Computed values

At the DFT (r2SCAN) level, La2NS in P6_3/mmc shows a net spin moment of 0.0 μ_B/atom.